Calculated properties

Task: estimate the transition-state theory on optB88-vdW//r2SCAN+rVV10 (no better than guessing on published processes) result for the initial uptake of HfCl4 after the inhibitor 1-hexene (100 Pa; a layer with a one-molecule gap in each cell wherever it stays) on bare W(110) versus amorphous Si3N4 with 4.3 NH2 and 4.3 NH per nm² (precursor at 10 Pa) (remark: r2SCAN+rVV10 missed its lab check on sticking probabilities; first steps on ideal surfaces, not a film's selectivity; one patch of a glass that a learned potential made; the limits are for a further step that takes 1 s or no time; the slab has a lower form; this approach missed its lab check on selectivity; uptake on Si3N4 may be too high; uptake on W(110) is rough).
Answer: lower limit of log10 of the uptake-rate ratio W(110)/Si₃N₄ at 150 °C -2.0, lower limit of log10 of the uptake-rate ratio W(110)/Si₃N₄ at 250 °C -5.1, lower limit of log10 of the uptake-rate ratio W(110)/Si₃N₄ at 350 °C -7.1, upper bound on log10 of the uptake-rate ratio, W(110) to Si₃N₄, at 150 °C -0.2, upper bound on log10 of the uptake-rate ratio, W(110) to Si₃N₄, at 250 °C -0.7 and upper bound on log10 of the uptake-rate ratio, W(110) to Si₃N₄, at 350 °C -1.2